Computed values

1. Ag₂CdO₄ (No. 88), Cd vacancy defect (Vac_Cd): HSE06 hybrid DFT acceptor ionization energy (0/1-) 0.91 eV, E_CBM - E(0/1-) 1.24 eV, E(1-/2-) - E_VBM 1.11 eV, E_CBM - E(1-/2-) 1.05 eV